| compound | system | theory | remark | result |
|---|---|---|---|---|
| amorphous In-Ga-Zn oxide (In:Ga:Zn = 1:1:4) | O atom (bonded to 1 In, 1 Ga and 1 Zn; 3.00 Å from the defect) at an O vacancy holding one H (charge +1; as H on metal; the missing O was bonded to 1 In, 1 Ga and 2 Zn; nearest metals Ga at 1.8 Å, Zn at 2.0 Å, In at 2.5 Å, Zn at 2.6 Å and Ga at 3.2 Å) | HSE06 on r2SCAN geometries | such values missed their lab check; a learned potential made the glass; the sign means little, as η is near 1 | quadrupole coupling C_Q of ¹⁷O 4.82 MHz |
| In-Zn-O in the amorphous phase (In:Zn at. ratio 1:2) | O atom (bonded to 2 In and 2 Zn; 3.09 Å from the defect) at an O vacancy holding one H (charge -1; as H on metal; the missing O was bonded to 5 Zn; nearest metals Zn at 1.8 Å, Zn at 1.9 Å, Zn at 2.1 Å, Zn at 2.2 Å and Zn at 2.3 Å) | HSE06 on r2SCAN geometries | such values missed their lab check; a learned potential made the glass; it may ionize in a larger cell; metals trap two of the electrons, and in HSE06 such forms are almost never as stable as charge +1 | quadrupole coupling C_Q of ¹⁷O -2.17 MHz |
| a-InGaZnO (In:Ga:Zn = 3:2:1) | O atom (bonded to 3 In; 2.94 Å from the defect) at interstitial H (charge +1; as a hydroxyl; nearest metals In at 2.4 Å, In at 2.6 Å, Ga at 3.0 Å, In at 3.1 Å and In at 3.3 Å) | HSE06 on r2SCAN geometries | such values missed their lab check; a learned potential made the glass | quadrupole coupling C_Q of ¹⁷O 4.72 MHz |
| In-Ga-O in the amorphous phase (In:Ga at. ratio 1:1) | O atom (neighbours Ga at 1.84 Å (which has 4 O), In at 2.03 Å (6 O), In at 2.08 Å (5 O); 2.5 Å from the defect) at interstitial H (charge -1; as H on metal; nearest metals In at 1.8 Å, In at 2.2 Å, In at 2.5 Å, Ga at 3.0 Å and Ga at 3.2 Å) | HSE06 on r2SCAN geometries | such values missed their lab check; a learned potential made the glass; usually not the lowest form at this charge | quadrupole coupling C_Q of ¹⁷O 3.86 MHz; field-gradient asymmetry η 0.50 |
| a-InGaZnO₄ at a low density of 4.75 g/cm³ | O atom (bonded to 1 In and 3 Zn; 3.67 Å from the defect) at an O vacancy with one H 4.1 Å away (charge +1; as H on metal; the missing O was bonded to 2 Ga and 1 Zn; the metals nearest to the vacant site are Zn at 2.0 Å, Ga at 2.5 Å, Ga at 3.3 Å, In at 3.6 Å and In at 3.7 Å) | LAK on r2SCAN geometries | such values missed their lab check; a learned potential made the glass; includes a lasting rearrangement of the glass | quadrupole coupling C_Q of ¹⁷O -2.91 MHz |
| amorphous In-Zn oxide (In:Zn = 1:3) | O atom (of a hydroxyl; neighbours Zn at 1.94 Å (which has 4 O), In at 2.07 Å (6 O); H at 1.001 Å; 1.0 Å from the defect) at interstitial H (charge +1; as a hydroxyl; nearest metals Zn at 2.4 Å, Zn at 2.5 Å, In at 2.6 Å, In at 2.9 Å and Zn at 2.9 Å) | r2SCAN meta-GGA | such values missed their lab check; a learned potential made the glass; includes a lasting rearrangement of the glass | quadrupole coupling C_Q of ¹⁷O -4.94 MHz; field-gradient asymmetry η 0.81 |
| a-InGaZnO (In:Ga:Zn = 4:1:1) | O atom (bonded to 2 In, 1 Ga and 1 Zn; 3.95 Å from the defect) at interstitial H (charge +1; as a hydroxyl; nearest metals In at 2.6 Å, In at 2.7 Å, In at 2.7 Å, In at 3.0 Å and In at 3.1 Å) | LAK on r2SCAN geometries | such values missed their lab check; a learned potential made the glass | quadrupole coupling C_Q of ¹⁷O 3.67 MHz |
| amorphous In-Ga-Zn oxide (In:Ga:Zn = 3:1:1) | O atom (bonded to 4 In; to 3 In and 1 Ga without the defect; 2.18 Å from the defect) at an O vacancy with one H 2.8 Å away (charge -1; as H on metal; the missing O was bonded to 3 In and 1 Ga; the metals nearest to the vacant site are Ga at 1.4 Å, In at 2.0 Å, In at 2.5 Å, In at 3.6 Å and Ga at 3.9 Å) | LAK on r2SCAN geometries | such values missed their lab check; a learned potential made the glass; metals trap two of the electrons, and in HSE06 such forms are almost never as stable as charge +1 | quadrupole coupling C_Q of ¹⁷O 3.36 MHz |
| amorphous In2O3 | O atom (bonded to 4 In; 3.07 Å from the defect) at interstitial H (charge -1; as H on metal; nearest metals In at 2.0 Å, In at 2.1 Å, In at 2.4 Å, In at 2.8 Å and In at 3.3 Å) | LAK on r2SCAN geometries | such values missed their lab check; a learned potential made the glass; usually not the lowest form at this charge | quadrupole coupling C_Q of ¹⁷O -1.67 MHz |
| a-InGaZnO (In:Ga:Zn = 1:4:1) | O atom (neighbours Zn at 1.94 Å (which has 4 O), Zn at 1.95 Å (5 O), Ga at 1.97 Å (5 O), In at 2.50 Å (4 O); 3.4 Å from the defect) at an O vacancy holding one H (charge -1; as H on metal; the missing O was bonded to 1 In, 1 Ga and 1 Zn; nearest metals Ga at 1.5 Å, In at 1.8 Å, Zn at 2.3 Å, In at 3.4 Å and Ga at 3.6 Å) | r2SCAN meta-GGA | such values missed their lab check; a learned potential made the glass; metals trap two of the electrons, and in HSE06 such forms are almost never as stable as charge +1 | quadrupole coupling C_Q of ¹⁷O -3.06 MHz; field-gradient asymmetry η 0.64 |
| In-Zn-O in the amorphous phase (In:Zn at. ratio 5:1) | O atom (bonded to 3 In at 2.11 Å), quenched sample no. 5, free of defects | r2SCAN with semicore states | such values missed their lab check; a learned potential made the glass | quadrupole coupling C_Q of ¹⁷O 3.23 MHz |
| a-InGaZnO (In:Ga:Zn = 2:1:2) | O atom (bonded to 3 In and 1 Zn at 2.09 to 2.49 Å), quenched sample no. 6, free of defects | LAK on r2SCAN geometries | such values missed their lab check; a learned potential made the glass | quadrupole coupling C_Q of ¹⁷O 4.51 MHz |
| amorphous In-Ga-Zn oxide (In:Ga:Zn = 1:1:2) | O atom (bonded to 1 Ga and 2 Zn; to 1 Ga and 3 Zn without the defect; 2.98 Å from the defect) at interstitial H (charge +1; as a hydroxyl; nearest metals Zn at 2.4 Å, Zn at 2.6 Å, Zn at 2.8 Å, Ga at 2.9 Å and In at 3.0 Å) | LAK on r2SCAN geometries | such values missed their lab check; a learned potential made the glass; includes a lasting rearrangement of the glass | quadrupole coupling C_Q of ¹⁷O 5.15 MHz |
| In-Zn-O in the amorphous phase (In:Zn at. ratio 2:1) | O atom (bonded to 3 In and 1 Zn at 2.13 to 2.23 Å), quenched sample no. 8, free of defects | r2SCAN with semicore states | such values missed their lab check; a learned potential made the glass | quadrupole coupling C_Q of ¹⁷O -1.68 MHz |
| Ga-Zn-O in the amorphous phase (Ga:Zn at. ratio 1:2) | O atom (bonded to 2 Ga and 1 Zn at 1.86 to 1.97 Å), quenched sample no. 5, free of defects | r2SCAN with semicore states | such values missed their lab check; a learned potential made the glass | quadrupole coupling C_Q of ¹⁷O 4.78 MHz |
| Ga-Zn-O in the amorphous phase (Ga:Zn at. ratio 1:5) | O atom (bonded to 4 Zn; 3.93 Å from the defect) at interstitial H (charge +1; as a hydroxyl; nearest metals Zn at 2.4 Å, Ga at 2.5 Å, Zn at 2.6 Å, Ga at 2.6 Å and Zn at 2.8 Å) | r2SCAN meta-GGA | such values missed their lab check; a learned potential made the glass | quadrupole coupling C_Q of ¹⁷O 1.82 MHz; field-gradient asymmetry η 0.65 |